DFT results

Experimentally, unstrained Sb2Se2Te (hexagonal, R-3m) has a = 4.12, c = 29.5 Å (single crystal, approximate, end of single-phase solid solution range). With HSE06+D3, we obtain for rhombohedral Sb₂Se₂Te (space group R3̄m) (+1% uniaxial deformation along [0001]) a lattice constant a of 4.084 Å, a lattice constant c of 30.00 Å, a density of 6.083 g/cm³, a mean distance to the nearest neighbour of 2.856 Å, a shortest distance from Te to its first shell of neighbours of 3.128 Å and a longest distance from Te to its first shell of neighbours of 3.128 Å.
With PET-OMAD-S (machine-learned potential), we obtain for Hg3Se2Te (space group P31m) a bulk modulus of 45 GPa.
Calculations on tetragonal Al₃NiPtRh (space group P4mm) (-1.2% uniaxial deformation along [110]) with HSE yield a computed band gap of 0.0 eV.
With r²SCAN, we obtain for orthorhombic Au₅Co (space group Cmmm) (without spin polarization) a volume of 16 Å³ per atom.